Within HSE06 on r2SCAN geometries, a Zn atom (neighbours O at 1.89, 1.94 and 2.16 Å; H at 1.82 Å; nearest metal Zn at 2.83 Å; 1.82 Å from the defect) at an O vacancy holding two H (charge 0; as two H on metals; the missing O was bonded to 1 In and 3 Zn; nearest metals Zn at 1.9 Å, In at 2.0 Å, Zn at 2.1 Å, Zn at 2.9 Å and Zn at 3.1 Å) in low-density a-InGaZnO4 model with ρ = 4.75 g·cm⁻³ (remark: such values missed their lab check; a learned potential made the glass) is found to have a quadrupole coupling C_Q of ⁶⁷Zn of -31.3 MHz and a field-gradient asymmetry η of 0.48.